DFT-PBEsol run on Y4ZrN5 (No. 87) finished: min. optical phonon freq. at Γ (imag. as negative) = 114.2 1/cm
SevenNet-l3i5 (machine-learned potential) run on SrIn2SnO6 (R-3) finished: Hill-averaged shear modulus GH = 40.86 GPa, Hill-averaged Young's modulus = 104.9 GPa, elastic stiffness constant C11 = 199.6 GPa, elastic stiffness constant C12 = 77.88 GPa, elastic stiffness constant C13 = 33.50 GPa, elastic stiffness constant C33 = 98.98 GPa
DFT-PBEsol run on HgAsSb (No. 156) finished: V/N = 25 Å³/atom
DFT-PBEsol run on Cu2UF6 (No. 150) finished: net magnetization = 0.2 Bohr magnetons per atom
r2SCAN-L run on Mg3Y3CuSi2 (No. 189) finished: N(E) within ~0.2 eV of EF = 0.282 states/eV per atom
DFT-HSE06 run on Co2IrNi (P4/mmm) finished: computed electronic band gap = 0.0 eV
DFT-PBEsol run on TiFe2Sn (No. 123) (remark: without LO-TO splitting) finished: highest phonon wavenumber at q = 0 (without LO–TO splitting) = 304 1/cm
DFT-PBEsol run on Y3Al5O12 (No. 230), in the unit cell of Y3Fe5O12 finished: min. optical phonon freq. at Γ (imag. as negative) = 106.5 1/cm
PET-MAD-S 1.6 (machine-learned potential) run on Sc3IrRhGe (No. 139) (remark: doubtful: it relaxed to a cell whose proportions differ from the given one's by over 8%) finished: elastic stiffness constant C44 = 52.38 GPa, Voigt-Reuss-Hill Poisson ratio ν_VRH = 0.398, polycrystalline longitudinal elastic wave velocity vl = 4.450 km/s, speed of sound (shear waves, polycrystal) = 1.832 km/s, Debye temperature from elastic wave velocities = 238.4 K
rev-vdW-DF2 run on GaBr2I (No. 12), in the unit cell of ScBr2I finished: effective mass of electrons = 0.32 m_0
DFT-r2SCAN run on BaWO4 (No. 141) finished: E_f = -2.8 eV/atom; vs experiment: BaWO4 (I41/a): formation enthalpy -407 kcal/mol, or -2.94 eV/atom (298 K)
DFT-PBEsol run on Ru7Ga3 (No. 12), in the unit cell of Fe7Ga3 finished: N(E) within ~0.2 eV of EF = 0.977 states/eV per atom
rev-vdW-DF2 run on Hf5SnN8 (No. 216) finished: computed minimum direct band gap = 0.919 eV
r2SCAN+rVV10 run on MgCd3SSe3 (No. 156), -4.5% biaxial (0001) strain at constant perpendicular cell length finished: harmonic mean of the directional hole effective masses = 0.372 m_0, strain-induced change in total energy = 47.93 meV/atom, mean in-plane stress (negative in compression) = -6.646 GPa
DFT-r2SCAN run on C2H4N2Se2 (No. 14), in the unit cell of C2H4N2S2 (remark: doubtful) finished: harmonic mean of the directional hole effective masses = 1.967 m_0
DFT-PBEsol run on HfTaNbN3 (No. 156), in the unit cell of VTaNbN3 finished: mean nearest-neighbor separation = 2.136 Å, Hf-site bond length averaged over the 6 nearest neighbours = 2.156 Å
DFT-PBEsol run on Ba2Sc2O5 (No. 55), at p = 6 GPa finished: energy at which optical absorption first reaches 10 per micrometre = 4.394 eV, R at 589 nm = 15.19 %, optical constant n at 589 nm = 2.277, k (589 nm) = 0.000, optical constant n at 193 nm = 2.328, k (193 nm) = 1.222
DFT-PBEsol run on Ru2CoNiAl4 (No. 99) finished: N(E) within ~0.2 eV of EF = 0.557 states/eV per atom, Hill-averaged shear modulus GH = 109.8 GPa, Hill-averaged Young's modulus = 278.0 GPa, elastic stiffness constant C11 = 300.3 GPa, elastic stiffness constant C12 = 152.1 GPa, elastic stiffness constant C13 = 135.3 GPa
GW (G0W0 from PBEsol) run on B2PAs (R3m), +1.2% biaxial strain in the (10-10) plane finished: computed minimum direct band gap = 3.522 eV
DFT-HSE06 run on V3Co (No. 223), ε_[001] = -1%, uniaxial finished: N(E) within ~0.2 eV of EF = 0.342 states/eV per atom, strain-induced change in total energy = 1.556 meV/atom, axial stress under uniaxial loading (tensile positive) = -4.180 GPa
r2SCAN+rVV10 run on C6H8B2O4 (No. 2) finished: computed electronic band gap = 3.6 eV
DFT-HSE06 run on Fe5Al3 (No. 229), +2% biaxial (001) strain at constant perpendicular cell length finished: computed electronic band gap = 0.0 eV
DFT-PBEsol run on LaAsO4 (No. 141) finished: effective mass of electrons = 0.55 m_0
DFT-r2SCAN run on AgCu4In3 (P3m1) (remark: doubtful) finished: N(E) within ~0.2 eV of EF = 0.315 states/eV per atom
optPBE-vdW run on RbPbIBr2 (No. 36) finished: computed minimum direct band gap = 2.779 eV
DFT-PBEsol run on TaCo4Cu (F-43m), +1.5% biaxial strain in the (001) plane finished: density ρ = 11.38 g/cm³, mean nearest-neighbor separation = 2.418 Å, shortest center-to-vertex distance in the Ta coordination polyhedron = 2.680 Å, longest center-to-vertex distance in the Ta coordination polyhedron = 2.834 Å, relative change in the (001) interplanar spacing = -1.451 %
revTPSS run on Pb2AlNbO6 (Fm-3m) finished: harmonic mean of the directional hole effective masses = 0.424 m_0
v2-sregTM run on Y3RuPb3Ge2 (No. 189), in the unit cell of Y3RuGa3Ge2 (remark: doubtful) finished: N(E) within ~0.2 eV of EF = 0.437 states/eV per atom
EAM (force field) run on PdFe6 (C2/m) finished: bulk modulus B = 175 GPa
SevenNet-0 (machine-learned potential) run on Sr2HgPAs (No. 36) (remark: doubtful: it relaxed to a cell whose proportions differ from the given one's by over 8%; without LO-TO splitting) finished: highest phonon wavenumber at q = 0 (without LO–TO splitting) = 234 1/cm
MACE-MPA-0 (machine-learned potential) run on TiMnCo4 (No. 216), biaxially strained by +3% in the (001) plane finished: V/N = 13 Å³/atom
DFT-PBEsol run on ZrIrSi (P-62m) finished: E_f = -1.0 eV/atom